LiBa2IO6 in Fm-3m by r2SCAN => total magnetic moment per atom 0.00 μ_B/atom
NiTiF8 in C2/c, monoclinic by r2SCAN+rVV10 => total magnetic moment per atom 0.00 μ_B/atom
Ca2SnGeS4 in Cm, monoclinic by r2SCAN => total magnetic moment per atom 0.00 μ_B/atom
MgB7 (magnesium heptaboride) in Imma, orthorhombic by r2SCAN => total magnetic moment per atom 0.00 μ_B/atom